DFT results

monoclinic Mg₃Pt₇ (C2/m, #12)
functional: EAM (force field)
bulk elastic modulus: 167 GPa

B2 TiRu (Pm-3m), Na substituting for Ti, 12.5% Na
functional: r²SCAN
density of states within about 0.4 eV of the Fermi energy: 0.454 states/eV per atom

Sn4GeS5Se5, sheet
functional: r²SCAN
remark: doubtful
conduction band minimum below the vacuum level: 5.62 eV

Hf3Au2Al (Fd-3m), Cd substituting for Au, 1 in 8
functional: r²SCAN
energy of substitution: 1.28 eV

tetragonal TaVCo (P4/nbm, #125)
functional: GGA-PBEsol
E_form: -0.15 eV per atom

Nb5In (P4/mmm), (110) surface, 7.2 Å film
functional: GGA-PBEsol
density of states within about 0.2 eV of the Fermi energy: 1.361 states/eV per atom

tetragonal ZrS (P4/nmm, #129), tungsten on the zirconium site, 1 in every 16 substituted
functional: r2SCAN+SOC
density of states within about 0.4 eV of the Fermi energy: 0.481 states/eV per atom

tetragonal RuPtNi₂ (P4/mmm, #123), (110) surface plane, 11.2 Å thick film
functional: DFT-LDA
calculated band-gap energy: 0.00 eV

hexagonal BaAgBi (P6̄m2, #187), (112̄0) surface plane, 7.3 Å thick film
functional: PET-OMat-S (machine-learned potential)
surface energy: 0.50 J/m^2

trigonal InGa₂P₂As (P3m1, #156), neutral vacant phosphorus site (site 1 of 4), vs. pure elements, 36 atoms/cell
functional: GGA-PBEsol
formation energy: 3.24 eV

stannite-type Cu₂ZnGeS₄, silicon on the copper site, 1 in every 10 substituted
functional: GGA-PBEsol
energy of substitution: 2.48 eV

Hf5Ge3 (P63/mcm), Ti substituting for Hf (8-fold site), 10% Ti
functional: MS2
density of states within about 0.4 eV of the Fermi energy: 0.506 states/eV per atom

tetragonal HfPd₅Al (P4/mmm, #123), gold on the palladium site (12-fold site), 1 in every 20 substituted
functional: r²SCAN
a-axis length: 4.024 angstrom
unit-cell edge length c: 6.911 angstrom
avg. dopant–NN distance (12 neighbors): 2.838 angstrom
change in average atomic volume: 0.591 %

cubic Ti₄Au₄Al₃Tl (P4̄3m, #215)
functional: r²SCAN
bulk elastic modulus: 126 GPa

monoclinic HfMoZr₄N₆ (Pm, #6)
functional: HSE
calculated band-gap energy: 0.00 eV

tetragonal SrPdZnGa₂ (I4̄m2, #119)
functional: GGA-PBEsol
lowest optical phonon frequency at Γ (imaginary shown as negative): 40.28 cm⁻¹